When Ge2CdO2I2 (space group C2/m, no. 12) is calculated with r2SCAN+rVV10, the mean distance from the Ge site to its 3 nearest neighbours is 2.088 Å.
When Te2Se (space group R3m, no. 160) is calculated with rev-vdW-DF2, the volume is 30.6 Å³/atom.
When aluminum indium chromium oxide (AlInCr2O8) (space group P-3m1, no. 164) (fixed ScInCr2O8 cell) is calculated with DFT-PBEsol, the computed smallest direct gap is 2.070 eV.
We ran DFT-PBEsol on titanium nickel arsenide (Ti6NiAs2) (space group P-62m, no. 189) and found that its lattice constant a is 6.892 Å, its lattice constant c is 3.316 Å, its density is 6.035 g/cm³ and its mean distance to the nearest neighbour is 2.537 Å.
When MgNa2SiS4 (space group I-42m, no. 121) is calculated with DFT-PBEsol, the electron effective mass is 0.26 m_e.
We ran DFT (r2SCAN) on lanthanum scandium silicide (LaScSi) (space group I4/mmm, no. 139) and found that its formation energy is -0.69 eV/atom.
We ran hybrid DFT (HSE06) on copper mercury indium sulfide (CuHg2InS4) (space group Cm, no. 8) ((100) plane strained biaxially by -1.2%) and found that its computed band gap is 0.67 eV.
We ran MACE-MPA-0 (machine-learned potential) on Al5InAs5Sb (space group Cm, no. 8) and found that its lowest optical phonon at the zone centre (negative if imaginary) is 54.55 cm⁻¹.
We ran hybrid DFT (HSE06) on SiZr3O8 (space group P-4m2) and found that its computed smallest direct gap is 3.221 eV.
When manganese zinc fluoride (MnZnF4) (space group C2/c, no. 15) is calculated with DFT (r2SCAN), the bulk modulus is 75 GPa.
When the Zr-Co-Ni compound Zr4CoNi (space group I422, no. 97) is calculated with optB88-vdW, the density of states within about 0.2 eV of the Fermi level is 1.191 states/eV per atom.
We ran DFT (r2SCAN) on yttrium zirconium arsenide (Y3ZrAs4) (space group Cmmm, no. 65) and found that its bulk modulus is 92 GPa.